DFT results

Compound & Space group & System & Method & Result & experiment \\
\hline
Pt3Se2 & P21/c & - & r²SCAN+rVV10 & net magnetic moment μ 0.00 μ_B/atom & - \\
MoSi$_{2}$O$_{7}$ & C2 & - & HSE06 hybrid DFT & computed VBM–CBM gap 5.40 eV & - \\
Y3AlH4 & P4/mmm & (102) surface & r2SCAN meta-GGA & γ$_{surf}$ 1.10 J/m2 & - \\
Co$_{2}$NiAs & Cmcm & double counting: fixed, bands: r2scan, kelvin: 600 & r²SCAN+DMFT at 600 K with a fixed double counting, paramagnetic & band gap of the paramagnetic state from DMFT 0.0 eV; largest long-lived local moment along one axis in paramagnetic DMFT 0.47 μB; largest DMFT instantaneous local moment m$_{inst}$ along the spin quantisation axis 1.51 μB & - \\
NbOsIr & I41/amd & - & r2SCAN meta-GGA & computed VBM–CBM gap 0.00 eV & - \\
manganese dioxide & I4/m & - & r²SCANh & ΔH$_{f}$ -1.90 eV per atom & MnO2 (phase not stated): formation enthalpy = -519.7 kJ/mol (298 K) \\
MgZr(SO$_{4}$)$_{3}$ & R3c & - & HSE06 hybrid DFT & computed VBM–CBM gap 5.96 eV & - \\
BeCrN2 & R3m & - & r2SCAN meta-GGA & B$_{0}$ 293 GPa & - \\
MgAlAsTe & R3m & - & r²SCAN+rVV10 & V/N 27.3 Å³ per atom & - \\
HfCo$_{3}$ & R$\bar{3}$m & - & r2SCAN meta-GGA & ΔH$_{f}$ -0.19 eV per atom & - \\
Na$_{3}$CdOF$_{3}$ & P4/mmm & - & derived from G0W0@HSE06 & G₀W₀ quasiparticle gap opening relative to HSE06 1.24 eV & - \\
MgAs$_{2}$O$_{6}$ & P$\bar{3}$1m & - & r²SCAN+rVV10 & modulus of elasticity in shear 95 GPa; elastic modulus (E) 236 GPa & - \\